Formula	Symmetry	System	Functional	Result
Sr3Pd8Au	No. 12	-	r2SCAN meta-GGA	lattice constant a 9.512 Å; lattice constant b 5.492 Å; lattice constant c 9.555 Å
Ti6Sn2O	P-3m1	(0001) surface, 4.7 Å film	HSE06 hybrid DFT	density of states within about 0.2 eV of the Fermi level 0.682 states/eV per atom